amorphous In-Ga-Zn oxide (In:Ga:Zn = 5:1:3), Zn atom (neighbours O at 1.87, 1.94 and 2.02 Å; nearest metal Ga at 2.63 Å; 1.96 Å from the defect) at an O vacancy (charge +1; the missing O was bonded to 2 In, 1 Ga and 1 Zn; nearest metals Ga at 1.8 Å, Zn at 2.0 Å, In at 2.5 Å, In at 3.0 Å and Ga at 3.5 Å) / DFT (r2SCAN) (remark: not checked against measurements; a learned potential made the glass; the isotropic part lacks core polarization; this form is never the stable one in HSE06) / isotropic ⁶⁷Zn hyperfine coupling: 122 MHz / principal ⁶⁷Zn hyperfine value (smallest in size): 108 MHz / principal ⁶⁷Zn hyperfine value (middle in size): 114 MHz / principal ⁶⁷Zn hyperfine value (largest in size): 145 MHz